Computed values

Compound, System, Method, Remark, "C 1s core-level binding energy (CLBE, from the surface's pre-adsorption vacuum level, aligned to one measured peak) [eV]"
"bare Si(100), with buckled dimers (p(2×2))", "C atom (in C4H13N2Si; bonded to 3 H and N; C-N 1.49 Å; one of 3 alike) of reacted SiH(NMe2)3 (split into C4H13N2Si (on Si) and C2H6N (on Si)), coverage 0.85 per nm²", HSE06 ΔSCF on r²SCAN+rVV10 geometries, "its lab check passed, but had no case like this; other products may be lower", 291.46